Computed values

CsPbAs [Pmn21] by r2SCAN+rVV10 -> volume 37.4 Å³/atom
Cs2SrMgBi2 [P21/m] by r2SCAN+rVV10 -> ρ 5.09 g/cm³, energy relative to the most stable decomposition products 25 meV/atom, E_coh per atom 2.49 eV/atom